the reaction MoF5* → MoF4* + F* on Mo(110) precovered with 10.7 F per nm² (1.12 nm² cell) was studied in harmonic transition-state theory on RPBE//rev-vdW-DF2 (remark: the layer has a lower arrangement that the search missed; the layer rearranges into a higher form than its reference, and a lower one may exist; may be too fast, as any rise to the separated fragments isn't counted), where its log10 of the reaction probability per collision from the gas (300 °C, if the layer doesn't block it) equals -3.0.